Task: estimate the r2SCAN+SOC result for HfNbSi2 (Pmc2_1).
Answer: calculated band gap 0.00 eV

Task: estimate the DFT (r2SCAN) result for SnGe (I-4m2).
Answer: mass density 5.506 g/cc, average nearest-neighbor distance 2.620 angstrom, cell length a 4.327 angstrom, lattice parameter c 18.49 angstrom and average distance from the Sn site to its 4 nearest neighbors 2.739 angstrom

Q: What does DFT (PBEsol) give for Pt2NiPdGe2Si2 (Pm) (+2.25% [100]/[001] shear strain)?
A: The average nearest-neighbor distance is 2.399 angstrom, the shortest Ge–X distance (X in the first shell) is 2.413 angstrom and the longest Ge–neighbour distance in the first coordination sphere is 2.615 angstrom.

Q: What does DFT (LDA) give for RuFeNiAl (F-43m)?
A: The total magnetic moment per atom is 0.97 μ_B/atom.

Q: What does DFT (PBEsol) give for MgZnO2 (P3m1) ([0001] axis strained uniaxially by +3%)?
A: The static k value is 7.7.

Q: What does PET-MAD-S 1.6 (machine-learned potential) give for PbZnTe2 (R-3m)?
A: The G_H is 18.47 GPa, the polycrystalline Young's modulus (Hill) is 48.90 GPa, the elastic modulus C11 is 67.01 GPa, the elastic modulus C12 is 39.23 GPa, the elastic modulus C13 is 31.01 GPa and the elastic modulus C33 is 79.19 GPa.

Task: estimate the DFT (PBEsol) result for In2Al2PSb3 (Pmm2).
Answer: volume 29.3 Å³ per atom

Q: What does PBE+U give for NaMn2SnF9 (C2/c)?
A: The total magnetic moment per atom is 0.61 μ_B/atom.